Computed values

crystal	space group	system	method	remark	result
intermetallic La2PtPd	R-3m	-	PET-MAD-S 1.6 (machine-learned potential)	-	ΔH_f -1.00 eV atom⁻¹
ordered GaSe0.625S0.375	P3m1	silicon incorporated on the gallium sublattice (Si(Ga)) (site 3 of 8), 12.5% Si doping	HSE06	doubtful	calculated maximum gap around the Fermi energy 0.715 eV; total spin magnetic moment of the cell 0.500 Bohr magnetons; maximum atom-resolved spin moment 0.098 Bohr magnetons
Ta13Nb3	Amm2	neutral Ta vacancy (site 5 of 7), 32-atom cell, Nb-rich	HSE06	doubtful: it includes the strain energy of another functional's geometry	energy of formation 2.84 eV
intermetallic Fe2Pd8Al	C2/m	-	r²SCAN	-	average DOS within approximately ±0.4 eV of the Fermi level 0.575 states/eV per atom; spin polarisation in the vicinity of the Fermi level -45.77 %; maximum atom-resolved spin moment 3.510 Bohr magnetons
scandium silicide (Sc4Si3)	I-43d	-	rev-vdW-DF2	-	average DOS within approximately ±0.4 eV of the Fermi level 0.532 states/eV per atom
ordered In0.875Ga0.125Te0.375Se0.625	P3m1	arsenic incorporated on the selenium sublattice (As(Se)) (site 2 of 5), 1 in every 15 substituted	r²SCAN+rVV10	doubtful: the moment doesn't fit the electron count, so bands are partly filled on this k-mesh	calculated electronic gap between occupied and empty levels 0.000 eV
Co4AgSe8	F-43m	(001) surface, 14.9 Å film	HSE12	doubtful: it includes the strain energy of another functional's geometry	surface energy 0.44 J/m2
titanium(II) selenide	Pnma	(110)-oriented surface, 7.5 Å slab	GGA-PBEsol	-	average DOS within approximately ±0.2 eV of the Fermi level 0.862 states/eV per atom
HfTi5N5	C2/m	Zr substituting for Hf, 1 in 4	vdW-DF-C09	doubtful: it includes the strain energy of another functional's geometry	ΔE_sub 0.16 eV
hafnium niobium carbide (HfNb5C4)	C2/m	(100)-oriented surface, 6.6 Å slab	mBEEF	doubtful	average DOS within approximately ±0.2 eV of the Fermi level 0.884 states/eV per atom
stannite copper cadmium germanium selenide	-	indium incorporated on the copper sublattice (In(Cu)), 1 in every 8 substituted	HSE06	doubtful: it includes the strain energy of another functional's geometry	ΔE_sub 1.68 eV
lanthanum nickel aluminum germanide (La2NiAl4Ge2)	I4/mmm	(100)-oriented surface, 4.2 Å slab	HISS+SOC	doubtful: it includes the strain energy of another functional's geometry	surface energy 1.20 J/m2
intermetallic CrRh3	Pm-3m	(311)-oriented surface, 4.5 Å slab	PBEsol+SOC	doubtful	magnetic moment 0.12 μB/atom
ordered BeSn0.5Si0.5P2	I-4	(100)-oriented surface, 13.1 Å slab	HSE06	-	IP 5.20 eV
Cd5ZnSe6	P1	neutral Se vacancy (site 5 of 6), 24-atom cell, from the pure elements	WC	doubtful: it includes the strain energy of another functional's geometry	energy of formation 2.83 eV
Nb3S4	P-3m1	Zr substituting for Nb (site 1 of 2), 1 in 12	r²SCAN	doubtful: it includes the strain energy of another functional's geometry	ΔE_sub -1.40 eV
intermetallic CaZnIn	P-62m	(10-10)-oriented surface, 18.8 Å slab	r²SCAN	-	calculated VBM–CBM gap 0.00 eV
Sb2SeTe2	P-1	As substituting for Se (6-fold site), 1 in 6	r²SCAN+D4	doubtful: it includes the strain energy of another functional's geometry	ΔE_sub 1.01 eV
Cu2SiTe4	P-42m	-	r²SCAN+SOC	-	average DOS within approximately ±0.4 eV of the Fermi level 0.607 states/eV per atom
intermetallic Ir7Zn	Fm-3m	neutral carbon interstitial (C(i)), 32-atom simulation cell, Ir-rich chemical potentials	r²SCAN	doubtful	energy of formation 1.52 eV
intermetallic SrLa3Zn2	P4/mmm	(101)-oriented surface, 14.5 Å slab	PET-OMat-S (machine-learned potential)	-	surface energy 0.60 J/m2
intermetallic Ti2WRu	P4/mmm	-	GGA-PBEsol	without LO-TO splitting	top zone-centre optical mode 334 1/cm
rock salt zinc monoxide	-	sodium incorporated on the zinc sublattice (Na(Zn)), 1 in every 27 substituted	GGA-PBEsol	doubtful	total spin magnetic moment of the cell 0.926 Bohr magnetons
CaGeO3	R-3	(11-20) surface, 7.7 Å film	LDA	-	IP 5.98 eV